First-principles data

Compound, Symmetry, Theory, Remark, Result
Ca2AsI(10-14) covered by La2SiO5(010), -, r2SCAN+rVV10, -, W_sep 0.765 J/m²; minimum interfacial distance 2.13 Å; interfacial dipole shift -0.500 eV
cubic ZnS(111)A covered by TlInS2(0001), -, r2SCAN+rVV10 with HSE06 band edges, -, VBO (TlInS2 − ZnS) 1.50 eV; CBO (TlInS2 − ZnS) -1.12 eV
rhombohedral Al2O3(0001) covered by RuB2(100), -, r2SCAN+rVV10, -, minimum interfacial distance 1.45 Å; interfacial dipole shift 1.07 eV
2D heterostructure CdCl2/WTeSe, -, r2SCAN+rVV10, -, areal binding energy 12.4 meV/Å^2; interface spacing 3.42 Å; dipole-induced potential step at the interface -0.0431 eV
"Fm-3m Ag(111) on Pnma Ca2Ge(011), fit 2", -, r2SCAN+rVV10, -, minimum interfacial distance 2.71 Å; interfacial dipole shift 2.13 eV
YScO3(001) covered by LiZnP(110), -, r2SCAN+rVV10, -, W_sep 1.45 J/m²; minimum interfacial distance 1.93 Å; interfacial dipole shift 0.315 eV
Ti4N5, I4/m, DFT (r2SCAN), -, ΔHf -1.73 eV atom⁻¹
Si(100) covered by Sm2O2S(01-11), -, r2SCAN+rVV10, -, minimum interfacial distance 1.71 Å; interfacial dipole shift -2.10 eV
SiO2(101) (P41212) covered by Ta2O5(100), -, r2SCAN+rVV10, -, minimum interfacial distance 1.62 Å
Hf4C3O, Cmmm, DFT (r2SCAN), -, calculated energy gap 0.00 eV
AlSb(110)/MnSi interface, -, r2SCAN with HSE06 band edges, this method failed a lab check: a barrier's change between two contacts on one III–V crystal; this method failed a lab check: a barrier's change between two nitrides or other such compounds on Si or Ge, ΦBn 0.894 eV; ΦBp 0.677 eV
CdS(10-10)/Mg interface, -, r2SCAN with HSE06 band edges, this method failed a lab check: a barrier's change between two contacts on one III–V crystal; this method failed a lab check: a barrier's change between two nitrides or other such compounds on Si or Ge, ΦBn -0.109 eV; ΦBp 2.27 eV
Sc2Si2O7(110) contacted by Y3Ge5(001), -, r2SCAN+rVV10 with HSE06 band edges, this method failed a lab check: a barrier's change between two metals on one substrate, ΦBn 1.92 eV; ΦBp 4.47 eV
I4/mmm Ba2PbO4(110) on P3221 SiO2(10-10), -, r2SCAN+rVV10, -, minimum interfacial distance 1.62 Å
"tetragonal ZrO2(001) covered by Nb(110), fit 3", -, r2SCAN+rVV10, this method failed a lab check: work of separation, W_sep 2.58 J/m²
2D heterostructure WSSe/ZrSe2, -, r2SCAN+rVV10, -, areal binding energy 15.9 meV/Å^2; interface spacing 3.47 Å; dipole-induced potential step at the interface -0.115 eV
Fm-3m KF(100) on R3m MoS2(0001), -, r2SCAN+rVV10, -, W_sep 0.255 J/m²; minimum interfacial distance 3.38 Å; interfacial dipole shift -0.339 eV
BaBiO3(20-1) covered by AgScO2(0001), -, r2SCAN+rVV10 with HSE06 band edges, -, VBO (AgScO2 − BaBiO3) -0.629 eV; CBO (AgScO2 − BaBiO3) 2.30 eV
Zn2SnO4(101) [spinel (111)] covered by cubic ZrO2(111), -, r2SCAN+rVV10 with HSE06 band edges, -, VBO (ZrO2 − Zn2SnO4) -2.50 eV; CBO (ZrO2 − Zn2SnO4) -0.316 eV
InSb(110) covered by SrSn(010), -, r2SCAN+rVV10, this method failed a lab check: work of separation, W_sep 0.699 J/m²
BaLa/Al2O3, -, DFT (r2SCAN), a learned potential made the glass, electrode work function (WF) after interface cleavage 2.26 eV
AlMg/HfO2, -, r2SCAN with HSE06 band edges, a learned potential made the glass; doubtful, ΦBp 4.44 eV
MgSc2O4, Pnma, DFT (r2SCAN), -, ΔHf -3.48 eV atom⁻¹
Ge(100)/HfGe2 interface, -, DFT (r2SCAN), -, interface energy 0.983 J/m²